First-principles data

[DFT (LDA)] Te₈TiWZr₂ in C2/m, No. 12, 2D form, 1 ML: mean density of states in a window of roughly ±0.2 eV centred on E_F = 0.672 states/eV per atom
[DFT-PBEsol] ScMnRh2 in Fm-3m, (110) surface, 8.7 Å film: mean density of states in a window of roughly ±0.2 eV centred on E_F = 0.728 states/eV per atom, spin polarisation of the electronic states near the Fermi level = 9.91 %, largest single-site spin moment (m_max) = 3.869 μ_B
[optB88-vdW] MgSc3Au2 in P4/mmm, (110) surface, 9.7 Å film: mean density of states in a window of roughly ±0.2 eV centred on E_F = 1.077 states/eV per atom
[DFT (LDA)] IrSe₄Sn in C2/m, No. 12, 2D form, 1 ML: mean density of states in a window of roughly ±0.2 eV centred on E_F = 0.844 states/eV per atom
[DFT-PBEsol] FeIr4Rh3 in C2/m, (010) surface, 6.7 Å film: mean density of states in a window of roughly ±0.2 eV centred on E_F = 1.406 states/eV per atom, spin polarisation of the electronic states near the Fermi level = 2.56 %, largest single-site spin moment (m_max) = 2.897 μ_B
[DFT (LDA)] Hf₄RuZn₃ in P4/mmm, No. 123: mean density of states in a window of roughly ±0.2 eV centred on E_F = 0.395 states/eV per atom
[N12] Nb₂TaW₈ (0 0 1) surface in C2/m, No. 12, 13.7 Å thick layer: mean density of states in a window of roughly ±0.2 eV centred on E_F = 0.746 states/eV per atom
[DFT (LDA)] Mn2Ge in I4/mmm: mean density of states in a window of roughly ±0.2 eV centred on E_F = 1.046 states/eV per atom, spin polarisation of the electronic states near the Fermi level = -36.59 %, largest single-site spin moment (m_max) = 3.670 μ_B
[DFT-PBEsol] Ag₃RuSc₄ (1 1 0) surface in P4/mmm, No. 123, 4.6 Å thick layer: mean density of states in a window of roughly ±0.2 eV centred on E_F = 0.935 states/eV per atom
[DFT-PBEsol] Ni₃Ti₂ in Cmcm, No. 63: mean density of states in a window of roughly ±0.2 eV centred on E_F = 0.723 states/eV per atom
[rev-vdW-DF2] Se₄SnZr in P2/m, No. 10: mean density of states in a window of roughly ±0.2 eV centred on E_F = 0.292 states/eV per atom
[r2SCAN+SOC] Bi₂Ca₆Pd in P-62m, No. 189: mean density of states in a window of roughly ±0.2 eV centred on E_F = 0.661 states/eV per atom
[r2SCAN+D3(BJ)] MgAg2Cu in I4/mmm: mean density of states in a window of roughly ±0.2 eV centred on E_F = 0.273 states/eV per atom, mean magnitude of the group velocity on the Fermi surface = 12.96 10⁵ m/s
[mBEEF] Pd₃Rh₂ in R-3m, No. 166: mean density of states in a window of roughly ±0.2 eV centred on E_F = 1.561 states/eV per atom
[HSE12] InNi₂Te (0 1 0) surface in Pbcm, No. 57, 10.2 Å thick layer: mean density of states in a window of roughly ±0.2 eV centred on E_F = 0.413 states/eV per atom
[DFT-PBEsol] Br₂Cl₄Cs₂V (1 0 1) surface in I4/mmm, No. 139, 11.9 Å thick layer: mean density of states in a window of roughly ±0.2 eV centred on E_F = 0.826 states/eV per atom, spin polarisation of the electronic states near the Fermi level = 100 %, largest single-site spin moment (m_max) = 0.972 μ_B
[DFT (LDA)] RhZn, (110)-oriented slab, slab thickness of about 10 Å: mean density of states in a window of roughly ±0.2 eV centred on E_F = 0.928 states/eV per atom
[hybrid DFT (HSE06)] Ag₃BaIn, (100)-oriented slab, t ≈ 8 Å, outermost Ag atoms replaced with Au: mean density of states in a window of roughly ±0.2 eV centred on E_F = 0.434 states/eV per atom
[DFT (r2SCAN)] Ag₂MgPt₅ (1 0 0) surface in I4/mmm, No. 139, 7.9 Å thick layer: mean density of states in a window of roughly ±0.2 eV centred on E_F = 0.761 states/eV per atom
[DFT-PBEsol] CuGeSr (11-20) surface in P-6m2, No. 187, 8.3 Å thick layer: mean density of states in a window of roughly ±0.2 eV centred on E_F = 0.852 states/eV per atom
[DFT (LDA)] CoHfSi in P4/nmm, No. 129: mean density of states in a window of roughly ±0.2 eV centred on E_F = 0.759 states/eV per atom
[DFT-PBEsol] Au₂In₂Sn (10-10) surface in P-3m1, No. 164, 11.9 Å thick layer: mean density of states in a window of roughly ±0.2 eV centred on E_F = 0.456 states/eV per atom
[DFT (LDA)] Ag₄AuSn, (010)-oriented slab, ~9 Å thick, indexed on the ordered crystal's axes: mean density of states in a window of roughly ±0.2 eV centred on E_F = 0.358 states/eV per atom
[DFT (r2SCAN)] CrRu₃ (0 0 1) surface in Pmmn, No. 59, 4.6 Å thick layer: mean density of states in a window of roughly ±0.2 eV centred on E_F = 1.247 states/eV per atom